Computed values

| compound | space group | method | remark | result |
|---|---|---|---|---|
| BaGa2SiS6 | P1 | DFT-r2SCAN | - | electronic permittivity 5.09; ionic permittivity 7.10; refractive index 2.26; birefringence 0.060; reflectance below the gap 0.149; electronic polarisability 32.0 Å³ per formula unit |
| Ag$_{2}$S$_{4}$W | P$\bar{4}$2m | DFT-r2SCAN | signs depend on the cell's orientation | second-harmonic coefficient (d14) 4.69 pm/V |